DFT results

| Compound | Symmetry | Theory | Net magnetic moment [μB per atom] |
|---|---|---|---|
| orthorhombic tin diselenide | Pnma | r2SCAN+rVV10 | 0.00 |